DFT results

crystal  space group  system  method  remark  result
amorphous oxide with a metal composition of In:Ga:Zn = 1:3:2  -  O atom (bonded to 1 Ga and 2 Zn; 2.60 Å from the defect) at interstitial H (charge -1; as H on metal; nearest metals In at 1.7 Å, Zn at 1.9 Å, Ga at 2.3 Å, Ga at 2.9 Å and In at 3.3 Å)  r²SCAN  such values missed their lab check; a learned potential made the glass; usually not the lowest form at this charge  quadrupole coupling C_Q of ¹⁷O 3.91 MHz; field-gradient asymmetry η 0.89
the gas-phase dissociative electron attachment e⁻ + Mo(NtBu)2(NMe2) → Mo(NtBu)2 + NMe2⁻  -  -  B2GP-PLYP-D3(BJ)//ωB97X-D3(BJ)  not checked against measurements; a ground state's spin is unsure  thermochemical threshold energy at 0 K 3.38 eV
alpha-aluminum(III) oxide  -  Er_Al, neutral, averaged over directions  PBEsol (partly with r2SCAN force constants) + T-matrix and Boltzmann transport  the same calculation in r2SCAN missed its lab check; may not be converged in the phonon mesh  lattice thermal conductivity at 300 K (1e17 defects/cm³) 36.4 W/(m K); lattice thermal conductivity at 300 K (1e18 defects/cm³) 36.0 W/(m K); lattice thermal conductivity at 300 K (1e19 defects/cm³) 33.5 W/(m K); lattice thermal conductivity at 300 K (1e20 defects/cm³) 24.6 W/(m K); lattice thermal conductivity at 300 K (1e21 defects/cm³) 10.3 W/(m K)
a-SiO2 slab with 4.1 surface OH per nm²  -  Mo(CO)6 adsorbed on a full inhibitor layer of 2,2,6,6-tetramethyl-3,5-heptanedione (enol) (bound by Hthd + OH* → C11H19O2* + H2O; 1.4 per nm²), 1.45 nm² cell, gas at 10 Pa  transition-state theory on ωB97M-V//r2SCAN+rVV10  not checked against measurements; one patch of a glass that a learned potential made; the reference layer relaxed to a lower form; the slab has a lower form; with estimated vibrations  log10 of the equilibrium fractional coverage by the intact molecule, ignoring reactions (250 °C) -7.1
bixbyite In2O3  Ia-3  Co on In's site, S6-symmetric In site, neutral, 1e20 defects/cm³  r2SCAN + T-matrix and Boltzmann transport  this method missed its lab check  lattice thermal conductivity at 200 K 21.4 W/(m K); lattice thermal conductivity at 400 K 9.31 W/(m K); lattice thermal conductivity at 600 K 6.20 W/(m K)
bixbyite yttrium sesquioxide  -  Ru_i  r2SCAN with HSE06 band edges  a lower state may be missing; less sure for a partly filled d or f shell; an unsure finite-size correction; the host's gap may be too narrow  transition level above valence band (+3/+2) 1.54 eV; transition level below conduction band (+3/+2) 4.12 eV
a-In-Ga-O (cation ratio In:Ga = 3:1)  -  O atom (bonded to 2 In and 1 Ga; 3.42 Å from the defect) (the higher in coupling of 2 such) at interstitial H (charge +1; as a hydroxyl; nearest metals In at 2.5 Å, In at 2.7 Å, In at 2.7 Å, Ga at 2.8 Å and Ga at 2.9 Å)  HSE06 on r2SCAN geometries  such values missed their lab check; a learned potential made the glass; includes a lasting rearrangement of the glass  quadrupole coupling C_Q of ¹⁷O 6.46 MHz
amorphous oxide with a metal composition of In:Ga:Zn = 2:2:1  -  O atom (bonded to 1 In, 1 Ga and 1 Zn; 3.68 Å from the defect) at interstitial H (charge +1; as a hydroxyl; nearest metals In at 2.6 Å, In at 2.8 Å, In at 2.9 Å, In at 3.0 Å and Ga at 3.1 Å)  r²SCAN  such values missed their lab check; a learned potential made the glass  quadrupole coupling C_Q of ¹⁷O 4.62 MHz; field-gradient asymmetry η 0.67
reactant complex of the gas-phase reaction Si(CH3)2(N(CH3)2)2 + Si(OH)(CH3)(OSiH3)2 → Si(CH3)(OSiH3)2(OSi(CH3)2(N(CH3)2)) + HN(CH3)2  -  singlet; second reactant: a molecular model of a silanol beside a methyl; surface modeled: a low-k organosilicate  ωB97X-D3(BJ)  -  entropy at 298 K and 1 bar relative to the separated reactants -206.3 J/(mol K); total Hirshfeld charge on the first reactant's atoms 0.15 e
RuH(PF3)3 adsorbed on Al-terminated RuAl(100)  -  -  RPBE//rev-vdW-DF2  the same calculation in rev-vdW-DF2 missed its lab check  formation energy (against Ru(s), HF(g), PH3(g) and H2(g)) -5.71 eV
elemental silicon  -  Mg_Si, in its lowest form at each charge  DD-r2SCAN  -  relaxation volume (charge -2, Fermi level at the valence band top) 10.7 Å³; relaxation volume (charge -2, Fermi level at the conduction band bottom) 16.2 Å³; slope of the formation energy with tensile biaxial strain in the (001) plane (charge -2, Fermi level at the valence band top) -84 meV/%; slope of the formation energy with tensile strain under uniaxial stress along [110] (charge -2, Fermi level at the valence band top) -39 meV/%
second transition state in the aqueous oxidation of the Ge-S bond of GeH2(OH)-SGeH3 (a cluster model of GeS2) by H2O2  -  3 further explicit waters, etchant at 1 mol/L, multistep oxidation; at this point: 2 H transfers  B3LYP-D4/C-PCM  -  Ge-S distance (bond to the leaving group) 2.400 Å; magnitude of the imaginary frequency 735 cm-1
Ca-doped polar orthorhombic ZrO2 (Pca2₁) with Ca on 3.12% of cation sites and charge-compensating vacancies on 1.56% of O sites  -  (001) film at +2% biaxial strain, one quasi-random Zr31CaO63 cell  r2SCAN+rVV10  not checked against measurements  calculated band gap (counting any defect levels) 3.85 eV
Co(0001) (clean surface)  -  surface Co atom (bonded to H and 9 Co; level with the adsorbate-free surface's top heavy atom; one of 6 alike) beside reacted AsH3 (split into As (on Co) and 3 × H (on Co)), coverage 1.19 per nm²  r2SCAN ΔSCF on r2SCAN+rVV10 geometries  its lab check passed, but had no case like this; other products may be lower; about the mean of a spin-split line  core-level Co 2p3/2 binding-energy shift (relative to the substrate's own line) -0.03 eV; initial-state part of the Co 2p3/2 shift (relative to the substrate's own line) -0.04 eV; final-state (screening) part of the Co 2p3/2 shift (relative to the substrate's own line) 0.01 eV
Si dangling bond (backed by three Si) near the interface of HfO2/SiO2 on Si(001) (model 2)  -  0.6 Å into the Si from interface 1, the upper (001) face of Si against SiO2, total charge 0, reaction: Si• + H2 → Si-H + H  HISS + transition-state theory with a kT/h prefactor  one path at one site in one model; the same calculation in HSE06 missed its lab check  log10 of the zero-point-corrected forward rate per second (at 125 °C) 0.4; log10 of the zero-point-corrected forward rate per second (at 400 °C) 5.7
gas-phase reaction Ti(OtBu)4 + H2S → Ti(OtBu)3(SH) + tBuOH  -  -  ωB97M(2)//PBE0-D3(BJ)  not checked against measurements; the saddle lies below the separated products; the barrier from the reactants' complex may be much higher  activation enthalpy at 298 K (one step, from separated reactants) 32.6 kJ/mol